DFT (PBEsol) run on Zn at the symmetric (11-21)[1-100] tilt GB in Ru (hcp), solute coverage of 1.19 nm⁻² (remark: the same calculation in r2SCAN missed its lab check) finished: segregation energy from its most stable site in bulk Ru (negative if bound) (most stable site) = -0.62 eV